Calculated properties

AlCu [P-6m2, #187], Co_Cu, 1 in 18 by DFT-PBEsol => mean density of states in a window of roughly ±0.4 eV centred on EF 0.222 states/eV per atom
B2 VMn by DFT (LDA) (remark: doubtful: the average over energy may be far from the value at the Fermi level itself, and can even change the other way) => mean density of states in a window of roughly ±0.4 eV centred on EF 0.522 states/eV per atom
TaMoN2 [P6_3/mmc, #194] by r²SCAN+rVV10 => mean density of states in a window of roughly ±0.4 eV centred on EF 0.262 states/eV per atom
TaSiC2 [R3m, #160], Ga_Si, 1 in 16 by DFT-PBEsol => mean density of states in a window of roughly ±0.4 eV centred on EF 0.334 states/eV per atom
SrGa2Al2 [Imm2, #44], neutral V_Ga (5-fold site), 25-atom cell by DFT-PBEsol => mean density of states in a window of roughly ±0.4 eV centred on EF 0.328 states/eV per atom
Si2CGe [P3m1, #156], neutral Ge_Si (4-fold site), 36-atom cell by GFN1-xTB (tight binding) => mean density of states in a window of roughly ±0.4 eV centred on EF 0.084 states/eV per atom
Ba2SnGe5 [Amm2] by DFT (LDA) => mean density of states in a window of roughly ±0.4 eV centred on EF 0.340 states/eV per atom, mixing energy relative to BaSn3 and BaGe3 in the P63/mmc structure 22.51 meV per atom
silver tin diselenide [R-3m, #166] by DFT-r2SCAN => mean density of states in a window of roughly ±0.4 eV centred on EF 0.256 states/eV per atom
ditungsten boride [I4/mcm, #140], neutral H_i, 24-atom cell by optB88-vdW => mean density of states in a window of roughly ±0.4 eV centred on EF 0.527 states/eV per atom
NbW2MoS8 [P-6m2], Sb substituting for S (site 4 of 4), 12.5% Sb by DFT (LDA) (remark: doubtful) => mean density of states in a window of roughly ±0.4 eV centred on EF 0.125 states/eV per atom
HfNbZr4Ti2Si8 [Pm, #6] by WC => mean density of states in a window of roughly ±0.4 eV centred on EF 0.380 states/eV per atom
HfTi3Si3Ge [Pm, #6] by DFT-r2SCAN => mean density of states in a window of roughly ±0.4 eV centred on EF 0.358 states/eV per atom
Nb3TiN4 [P-6m2, #187] by DFT-r2SCAN => mean density of states in a window of roughly ±0.4 eV centred on EF 0.340 states/eV per atom
(11-20) NiAs-type chromium antimonide surface, 6.0 Å film by DFT-PBE => mean density of states in a window of roughly ±0.4 eV centred on EF 0.662 states/eV per atom, spin polarization ratio near the Fermi energy 26.21 %, largest single-site spin moment (m_max) 3.299 Bohr magnetons
Ta3AlC2 MAX phase by rSCAN => mean density of states in a window of roughly ±0.4 eV centred on EF 0.184 states/eV per atom
SnSi4C2Ge3 [Cm], Sb substituting for Ge (site 3 of 3), 1 in 9 by GFN1-xTB (tight binding) => mean density of states in a window of roughly ±0.4 eV centred on EF 0.128 states/eV per atom
TiN [P63/mmc], neutral C interstitial, 36-atom cell by DFT-PBEsol => mean density of states in a window of roughly ±0.4 eV centred on EF 0.355 states/eV per atom
alpha′-Ag3In, Ge_In, 1 in 8 by DFT-PBEsol (remark: doubtful) => mean density of states in a window of roughly ±0.4 eV centred on EF 0.325 states/eV per atom
SrTaO3 [R-3m, #166] by PW91 => mean density of states in a window of roughly ±0.4 eV centred on EF 0.225 states/eV per atom
LaAgSb2 [P4/nmm] by DFT-PBEsol => mean density of states in a window of roughly ±0.4 eV centred on EF 0.281 states/eV per atom
alpha-tin monoxide, P_O, 1 in 16 by r²SCAN+rVV10 => mean density of states in a window of roughly ±0.4 eV centred on EF 0.098 states/eV per atom
Mo3Re [P4/mmm, #123] by DFT (LDA) => mean density of states in a window of roughly ±0.4 eV centred on EF 0.835 states/eV per atom, arithmetic mean of the Voigt and Reuss shear moduli 135.8 GPa, Young's modulus (Voigt–Reuss–Hill average) 357.6 GPa, C11 501.0 GPa, C12 242.4 GPa, C13 228.0 GPa
tetragonal dimanganese arsenide by DFT-PBE => mean density of states in a window of roughly ±0.4 eV centred on EF 0.674 states/eV per atom, spin polarization ratio near the Fermi energy -27.79 %, largest single-site spin moment (m_max) 3.048 Bohr magnetons [experimental value: ordered moment = 3.5 μB (tetragonal, for Mn, 290 K, Mn II site)]
Ti2NbCo4Al5 [Pm, #6] by optB88-vdW => mean density of states in a window of roughly ±0.4 eV centred on EF 0.798 states/eV per atom
WZrS3Te, two-dimensional crystal by DFT-r2SCAN => mean density of states in a window of roughly ±0.4 eV centred on EF 0.485 states/eV per atom
AgCuAl [Imm2, #44], neutral V_Al, 27-atom cell by DFT-PBEsol => mean density of states in a window of roughly ±0.4 eV centred on EF 0.267 states/eV per atom
Pd6Si2Ge [P3], neutral Si vacancy (site 2 of 2), 27-atom cell by DFT (LDA) => mean density of states in a window of roughly ±0.4 eV centred on EF 0.352 states/eV per atom
tetragonal Zr2Fe, neutral Fe_i, 24-atom cell by r²SCAN+rVV10 => mean density of states in a window of roughly ±0.4 eV centred on EF 0.899 states/eV per atom
NbWSe4 [P-3m1, #164], P_Se (site 4 of 4), 1 in 24 by GFN1-xTB (tight binding) => mean density of states in a window of roughly ±0.4 eV centred on EF 0.609 states/eV per atom
Pt2CuAl6 [P-3m1, #164] by LAK => mean density of states in a window of roughly ±0.4 eV centred on EF 0.317 states/eV per atom
rutile vanadium dioxide by WC => mean density of states in a window of roughly ±0.4 eV centred on EF 0.540 states/eV per atom, spin polarization ratio near the Fermi energy 70.45 %, largest single-site spin moment (m_max) 0.967 Bohr magnetons
Ta2WMoAl12 [Pmmm, #47], neutral V_Al (site 2 of 6), 32-atom cell by DFT-PBEsol (remark: doubtful) => mean density of states in a window of roughly ±0.4 eV centred on EF 0.299 states/eV per atom